Calculated properties

crystal	space group	theory	remark	enthalpy of formation [eV/atom]	experiment
Ti2W2CN	No. 119	r2SCAN+SOC	doubtful: it includes the strain energy of another functional's geometry	-0.62	-
Mg4Ag6InHg	No. 10	r²SCAN	-	-0.15	-
Sr2Ag	No. 62	PET-OMAD-S (machine-learned potential)	-	-0.17	-
CrBr2	P42/mnm	GGA-PBEsol	doubtful: it relaxed to a cell whose proportions differ from the given one's by over 8%	-0.70	CrBr2 (monoclinic, C2/m): formation enthalpy -72.2 kcal/mol (298 K)